DFT results

With DFT (r2SCAN), we obtain for the Hf-Sn compound Hf₃Sn (Cmcm) a theoretical density of 12.71 g cm⁻³, an avg. NN distance r_NN of 3.032 Å, a unit cell dimension a of 6.115 Å, a b of 11.04 Å, a unit-cell edge length c of 5.065 Å and an average distance from the Hf site to its 12 nearest neighbors of 3.118 Å.

With PET-OMat-S (machine-learned potential), we obtain for KBaSb (P-62m) a heat of formation of -0.75 eV/atom.

With TASK, we obtain for wurtzite gallium arsenide (biaxial ε_∥ = -3%, (112̄0) plane) an orientationally averaged effective hole mass (harmonic average) of 0.215 m_e. In the lab, unstrained GaAs (phase not stated) shows a hole mass of 0.082 m_e (smallest effective mass).

With WC, we obtain for PdTa₂O₆ (palladium tantalum oxide) (P4₂/mnm) (remark: doubtful: it includes the strain energy of another functional's geometry) a heat of formation of -2.31 eV/atom.

Calculations on TiTaPt2AlCu3 (Pmm2) (-2% biaxial strain in the (001) plane) with DFT (r2SCAN) yield an average DOS within approximately ±0.2 eV of the Fermi level of 0.592 states/eV per atom, an elastic strain energy of 5.440 meV/atom and an average in-plane stress (σ_xx + σ_yy)/2 (tensile > 0) of -3.088 GPa.

With hybrid DFT (HSE06), we obtain for Lu5CSe4 (I4/m) a volume of 21.0 Å3/atom.

With DFT (r2SCAN), we obtain for the Y-Sc-Zn-Al compound Y₂ScZn₆Al₆ (Fmmm) (+2.4% axial strain in the [001] direction) a unit cell dimension a of 5.691 Å, a b of 10.85 Å, a unit-cell edge length c of 17.47 Å, a theoretical density of 4.782 g cm⁻³, an avg. NN distance r_NN of 2.576 Å and a distance from yttrium to the closest atom in its first coordination shell of 3.080 Å.

With PET-OMat-S (machine-learned potential), we obtain for Co₃Mn₂Pt₃ReV₃ (P1̄) (biaxial ε_∥ = -1.5%, (100) plane) a volume of 12.6 Å3/atom.

Calculations on C₆H₇NSe₃ (P2₁/m) with DFT (LDA) (remark: doubtful: it includes the strain energy of another functional's geometry) yield a heat of formation of 0.10 eV/atom.

With hybrid DFT (HSE06), we obtain for CsZnCoH₆ (cesium zinc cobalt hydride) (P312) (under 3 GPa pressure) (remark: doubtful) an electron band mass of 0.85 m_e.

Calculations on the V-Re compound VRe₇ (P4/mmm) with hybrid DFT (HSE06) yield a B_0 of 380 GPa.

Calculations on TaTiIr6 (P-6m2) with OFR2 (remark: doubtful: it includes the strain energy of another functional's geometry) yield a heat of formation of -0.69 eV/atom.